Within r2SCAN, YNiSi (P63/mmc) (remark: without LO-TO splitting) is found to have a highest zone-center phonon of 368 cm⁻¹.